DFT results

Compound	Case	Theory	Remark	Result
bare anatase TiO2(101)	N atom (in C4H12HfN2; bonded to 2 C and Hf, and to Ti of the surface) of the adsorbed product of the step Hf(NMe2)3* → Hf(NMe2)2* + NMe2* (earlier: Hf(NMe2)4 dissociates at its bond to NMe2), coverage 0.86 per nm²	r²SCAN ΔSCF on r²SCAN+rVV10 geometries	not checked against measurements; the product may have lower forms	core-level N 1s binding-energy shift (relative to N bonded to 2 C and Hf in gaseous Hf(NMe2)4) 0.36 eV; initial-state part of the N 1s shift (relative to N bonded to 2 C and Hf in gaseous Hf(NMe2)4) 1.77 eV; final-state (screening) part of the N 1s shift (relative to N bonded to 2 C and Hf in gaseous Hf(NMe2)4) -1.41 eV
monoclinic HfO₂	titanium–nitrogen complex (Ti_Hf–N_O), charge +2, spin 1/2, on the O site with 3 Hf at a mean 2.08 Å, about C1 symmetry, nucleus: Hf with 7 O at 2.06 to 2.26 Å, 3.1 Å from the atom with the most spin	PBEsol on HSE06 geometries	hardly checked against measurements for such a metal; the isotropic part lacks core polarization	isotropic ¹⁷⁷Hf hyperfine coupling a 21.4 MHz; axial ¹⁷⁷Hf hyperfine coupling b (A∥ = a + 2b) 2.06 MHz
Al adsorbed on free-standing single-layer GaTe	-	rev-vdW-DF2	the same atoms are lower as another defect; not checked against measurements	binding energy of the free neutral atom to the sheet (positive if bound) 1.33 eV
gas-phase dissociative electron attachment e⁻ + NbF5(OMe2) → NbF5⁻ + Me2O	-	B2GP-PLYP-D3(BJ)//ωB97X-D3(BJ)	not checked against measurements	thermochemical threshold energy at 0 K -0.80 eV